First-principles data

Within PBEsol0, InMgTiCl6 (P312, no. 149) (lattice parameters set to InCdTiCl6 values) is found to have a net moment of 0.11 μB/atom. SiGe (P-6m2) (+1.5% biaxial strain in the (10-10) plane) was studied in DFT-PBEsol, where its energy relative to the unstrained cell equals 5.409 meV/atom and its mean in-plane stress, positive in tension equals 2.651 GPa.